DFT results

## tetragonal Mo3Ta (P4/nmm), (0 0 1) surface, d_slab = 12.7 Å
r²SCAN+SOC results
work function: 3.86 eV

## Fe3Ga2 (R-3m)
PBEsol results
remark: without LO-TO splitting
maximum zone-center phonon frequency (no LO-TO splitting): 270 cm-1

## RbNaZnS2 (C2/c), Ag substituting for Zn, 1 in 6
HSE06 results
ΔE_sub: 2.54 eV

## CaMgGe (P4/nmm), Sb substituting for Ge, 1 in 8
PBEsol results
remark: doubtful: the moment doesn't fit the electron count, so bands are partly filled on this k-mesh
net spin magnetization integrated over the cell: 0.671 μB
largest single-site spin moment (m_max): 0.031 μB

## rhombohedral CuSr2Ba (R-3m)
SevenNet-l3i5 (machine-learned potential) results
frequency of the lowest Γ-point optical mode (negative values denote imaginary frequencies): 39.88 cm-1

## monoclinic ordered Cd0.8Hg0.2Se0.4Te0.6 (Cm)
HSE06 results
theoretical max. energy gap near E_F: 0.723 eV
theoretical highest occupied to lowest unoccupied eigenvalue gap: 0.723 eV

## Fe2Ir (C2/m), (001) surface, 17.5 Å film
HSE06 results
magnetic moment per atom: 2.41 μ_B/atom

## triclinic Ga2In2B4As5P3 (P1)
MACE-MPA-0+D3(BJ) (machine-learned potential) results
bulk modulus B: 83 GPa

## SrFeO2Cl (C2/m), (010) surface, 7.8 Å film
r2SCAN results
remark: not the ground state
E_vac − E_VBM: 4.43 eV

## TaRuRh2 (P4/mmm), neutral Rh-on-Ta antisite, 32-atom cell
r2SCAN results
mean outward relaxation of the nearest neighbours around the defect: -0.026 Å
largest host-atom relaxation distance: 0.031 Å

## Nb2Si (I4/mcm), (100) surface, 6.1 Å film
r2SCAN results
density of electronic states g(E) within roughly 0.2 eV on either side of the Fermi level: 1.460 states/eV per atom

## CaMnCl4 (P2/m), sheet, 1 layer
BEEF-vdW results
magnetic moment per atom: 0.83 μ_B/atom